DFT results

orthorhombic perovskite NaOsO3, (100) slab, 10.7-Å-thick slab by hybrid DFT (HSE06) (remark: doubtful) -> density of states N(E) averaged over approximately EF ± 0.2 eV 0.157 states/eV per atom
Y8Zn2In (C2/m, no. 12), (010) slab, 7.7-Å-thick slab by DFT (PBEsol) -> density of states N(E) averaged over approximately EF ± 0.2 eV 1.318 states/eV per atom
ZrFeRhGa (F-43m, no. 216) by DFT (PBEsol) -> density of states N(E) averaged over approximately EF ± 0.2 eV 0.159 states/eV per atom, average vF 2.894 10⁵ m/s, G_VRH 90.73 GPa, Young's modulus (Voigt–Reuss–Hill average) 236.2 GPa, stiffness matrix element C11 313.4 GPa, stiffness matrix element C12 141.3 GPa
Ni5Ge (C2/m, no. 12), (100) slab, 11.0-Å-thick slab by hybrid DFT (HSE06) (remark: doubtful: the run may have ended in a false, metastable or unconverged electronic or spin state) -> density of states N(E) averaged over approximately EF ± 0.2 eV 0.263 states/eV per atom, spin polarization near EF -4.22 %, maximum spin magnetic moment on a single atom 0.858 μB
Zn6InGa8 (R-3, no. 148), (0001) slab, 9.4-Å-thick slab by DFT (LDA) -> density of states N(E) averaged over approximately EF ± 0.2 eV 0.385 states/eV per atom
ZrTiSn (P4/nmm) by DFT (PBEsol) -> density of states N(E) averaged over approximately EF ± 0.2 eV 0.942 states/eV per atom, G_VRH 38.27 GPa, Young's modulus (Voigt–Reuss–Hill average) 103.6 GPa, stiffness matrix element C11 131.9 GPa, stiffness matrix element C12 118.1 GPa, stiffness matrix element C13 89.93 GPa
V2Pd (P4/nmm, no. 129) by r²SCAN+D3(BJ) -> density of states N(E) averaged over approximately EF ± 0.2 eV 0.871 states/eV per atom
TaNi4Ga (C2/m, no. 12), (010) slab, 7.8-Å-thick slab by DFT (PBEsol) -> density of states N(E) averaged over approximately EF ± 0.2 eV 0.790 states/eV per atom